Calculated properties

5-layer stack of MoS2 in AbA BcB CbC AcA CaC stacking, stacking listed bottom to top, anions in uppercase; HSE06 on r²SCAN+rVV10 geometries (remark: not checked against measurements); K-valley conduction band edge E_c relative to the vacuum level on the upper side: -4.218 eV; CBM weight on layer 1 from the bottom: 0.00 %; CBM weight on layer 2 from the bottom: 0.00 %; CBM weight on layer 3 from the bottom: 0.00 %; CBM weight on layer 4 from the bottom: 100 %; CBM weight on layer 5 from the bottom: 0.00 %